Calculated properties

Be1 Se4 Zn3 (space group P-43m) | DFT-r2SCAN | direction-averaged optical dielectric constant 6.174 | polarization-averaged long-wavelength refractive index 2.485 | double refraction (n_e − n_o) 0.000
ordered Cs0.5Li0.5I (space group Immm) | r²SCAN+D3(BJ)-ATM | direction-averaged optical dielectric constant 2.931 | polarization-averaged long-wavelength refractive index 1.712
B3P2Sb (space group Imm2) | DFT-PBEsol (remark: doubtful) | direction-averaged optical dielectric constant 10.48 | polarization-averaged long-wavelength refractive index 3.238
Bi1 K2 S2 Se2 Y1 (space group P2/m) | DFT-r2SCAN | direction-averaged optical dielectric constant 5.874 | polarization-averaged long-wavelength refractive index 2.424
ZnHfN2 (space group R-3m) | GAM | direction-averaged optical dielectric constant 9.173 | polarization-averaged long-wavelength refractive index 3.029 | double refraction (n_e − n_o) -0.322
MgCu2SiSe4 (space group Pmn21), +2.25% shear strain between [010] and [100] | DFT-PBEsol (remark: doubtful) | direction-averaged optical dielectric constant 8.409 | polarization-averaged long-wavelength refractive index 2.900
F1 H2 K2 Na1 (space group Cm) | r²SCAN+D3(BJ) | direction-averaged optical dielectric constant 2.423 | polarization-averaged long-wavelength refractive index 1.557
Au1 In3 O6 (space group P-1) | DFT-PBEsol | direction-averaged optical dielectric constant 6.155 | polarization-averaged long-wavelength refractive index 2.481